First-principles data

r2SCAN run on monoclinic HfO2(-111) after chlorination, with terminal and bridging Cl densities of 2.3 and 6.9 per nm², recoil ejection of Cl from the surface, Cl knocked outward at 0° to the surface normal, starting 0.47 Å below the highest atom, 3 Cl-Hf bonds to the substrate, 1.31 nm² supercell at 0 K finished: pre-kick mean Cl-Hf bond length to the surface = 2.85 Å, atoms-in-molecules (AIM) charge on the kicked Cl before the impulse = -0.65 e, mean Bader charge ⟨q_Hf⟩ of its bonding partners before the recoil = 2.56 e